Fe/Rh(100), single adatom at a close-packed step was studied in transition-state theory on RPBE with PBEsol's prefactor (remark: the same calculation in r2SCAN+rVV10 missed its lab check on barriers), where its terrace hopping rate per path at 25 °C equals 0.043 s⁻¹, its terrace hopping rate per path at 100 °C equals 27 s⁻¹, its terrace hopping rate per path at 250 °C equals 42000 s⁻¹ and its terrace hopping rate per path at 400 °C equals 2.5e+06 s⁻¹. Within r2SCAN on r2SCAN+rVV10 geometries, an O atom (bonded to H and C, and to Hf of the surface; donating an H bond to O) of intact adsorbed iPrOH on hydroxylated (-111) surface of monoclinic HfO₂ (2.3 terminal OH/nm², 2.3 bridging OH/nm², 2.3 H₂O/nm²) (coverage 0.76 per nm²) is found to have a net Bader charge of the oxygen atom in the ground state of -1.26 e, a Bader charge on O in the core-hole state, including the charge of the hole of -0.79 e and a screening electrons gained by the adsorbate with the core hole (Bader count, which overstates charge transfer) of 0.17. Cd incorporated on the Nb sublattice in N1 Nb2 (#162) was studied in PBEsol on r2SCAN geometries (remark: not checked against measurements), where its heat of solution of cadmium (references: bulk Cd and bulk Nb) equals 3.18 eV. Within ωB97M-V/SMD//B3LYP-D4, the third transition state for cleavage of the Zr-O bond of Zr(OH)F₂-OZr(OH)₃, a cluster model of ZrO₂, by HF in the presence of H₃O⁺ in aqueous solution (3 further explicit waters, etchant at 1 mol/L, its parts already together, a path on which the metal first binds the new group; at this point: Zr-O breaks) is found to have a Wiberg bond index of the Zr–O bond to the leaving group of 0.09, an IAO partial charge of the central Zr of 1.89 e and an IAO atomic charge on the departing O atom of -0.80 e. A C atom (bonded to 3 H and C; one of 4 alike) of intact adsorbed Hf(NEtMe)4 on AlN(10-10) (clean surface) (coverage 0.59 per nm²) was studied in HSE06 ΔSCF on r2SCAN+rVV10 geometries (remark: not checked against measurements; partly dissociated, with a bond stretched by over 18%; at best metastable, as a reacted form is lower), where its shift in C 1s binding energy from that of C bonded to 3 H and another C in tetrakis(ethylmethylamino)hafnium vapour equals -0.25 eV. The band of the Hf-O stretch of O bonded to Hf and Si (mixed with the Hf-O stretch of OH bonded to Hf; one mode per cell) at the reacting site after the step Hf-O-H* + SiH(NMe2)3 → Hf-O-SiH(NMe2)2* + HNMe2 (earlier: HfCl4 binds at O-H and loses Cl as HCl, then H2O replaces the grafted group's Cl with OH, releasing HCl (three times)) on (101)-oriented alpha-cristobalite SiO₂ with 4.9 Q3 Si-OH surface sites per nm² (1.6 nm² cell) was studied in rev-vdW-DF2 (remark: not checked against measurements; the product may have lower forms; less sure, as it couples to atoms that were held), where its infrared intensity per cell for polarization perpendicular to the surface equals 1.1 km/mol. An O atom (bonded to 2 In and 2 Zn; 3.22 Å from the defect) (the higher in coupling of 2 such) at an O vacancy holding two H (charge 0; as two H on metals; the missing O was bonded to 2 In and 1 Zn; nearest metals Zn at 2.0 Å, In at 2.1 Å, Zn at 2.9 Å, In at 3.1 Å and Zn at 3.4 Å) in amorphous In-Ga-Zn oxide (In:Ga:Zn = 2:1:2) was studied in HSE06 on r2SCAN geometries (remark: such values missed their lab check; a learned potential made the glass; includes a lasting rearrangement of the glass), where its ¹⁷O quadrupole coupling C_Q (eQV_zz/h) equals 3.80 MHz. Within HSE06-D3(BJ)//r2SCAN+rVV10 with a CCSD(T) cluster correction, the etch step (*N)2(*NH)Si(OH) + HF(g) + NH3(g) → (*N)2(*NH)SiF + H2O(g) + NH3(g) (HF replacing OH, with NH3 as the proton's relay) on (0001) surface of β-Si₃N₄ terminated by OH (6.0 nm⁻²) and NH (6.0 nm⁻²) (1.50 nm² cell) (remark: r2SCAN+rVV10 missed its lab check on barriers; a higher saddle may lie on the way; a lower path may exist; the saddle covers only a later part of the step; the saddle covers only part of the step; the surface is metastable, as it has a lower form) is found to have a reverse barrier height measured from the adsorbed product state of 1.51 eV.